α-GeSe [Pnma], K on Ge's site by r2SCAN+rVV10 (remark: this charge state isn't settled) -> K–Se nearest-neighbour bond length for charge -1 3.09 Å, off-centre displacement of the K atom at charge -1 0.63 Å